First-principles data

1. Sc2SnSe4 in C2/m: PET-OMAD-S (machine-learned potential) frequency of the lowest Γ-point optical mode (negative values denote imaginary frequencies) 57.75 cm⁻¹
2. Ca2FeO3 in P-3m1: PET-OMat-S (machine-learned potential) (remark: without LO-TO splitting) highest phonon wavenumber at q = 0 (without LO–TO splitting) 493 cm⁻¹
3. InTlK2Br4 in P2/m: DFT (PBEsol) (remark: without LO-TO splitting) highest phonon wavenumber at q = 0 (without LO–TO splitting) 126 cm⁻¹
4. K3Ag3Bi2 in R-3m: MACE-MPA-0 (machine-learned potential) incompressibility 21 GPa